DFT results

Calculations on Zn3Hg2Te5 in R3m with HSE06 yield an electron effective mass of 0.07 m_e.
With MACE-MPA-0 (machine-learned potential), we obtain for MnNi4Sc in F-43m a volume of 13 Å³/atom.
Calculations on GaLaNi2 in R-3m with PET-OMat-S (machine-learned potential) yield a volume of 18 Å³/atom.
Calculations on ε-Ti2N in P42/mnm with PBEsol yield a density of states within about 0.2 eV of the Fermi level of 0.482 states/eV per atom.
With SevenNet-0 (machine-learned potential), we obtain for CsRb2AsF6 in R3 a lowest optical phonon at the zone centre (negative if imaginary) of 50.14 cm⁻¹.
Calculations on LiAgB2S4 in I-4 with HSE06 yield a calculated smallest direct gap of 3.458 eV.
Calculations on AgGaHf in Amm2 with HSE03 yield a density of states within about 0.4 eV of the Fermi level of 0.455 states/eV per atom.
With SCAN, we obtain for HfPtSi in F-43m a calculated band gap of 1.6 eV.
With mBEEF, we obtain for Ca2La2Ru in P4/mmm a formation energy of -0.2 eV/atom.
With r2SCAN, we obtain for Bi4CsKMg4Rb2 in I4mm a lowest optical phonon at the zone centre (negative if imaginary) of 50.22 cm⁻¹.
Calculations on Pd3PtSc2 in R-3m (on the lattice of Sc2Co3Pt) with PBEsol+SOC yield a density of states within about 0.2 eV of the Fermi level of 0.662 states/eV per atom.
With CHGNet 0.3.0 (machine-learned potential), we obtain for ZnPd2Cu in Fm-3m (+0.8% biaxial strain in the (110) plane) a volume of 14 Å³/atom.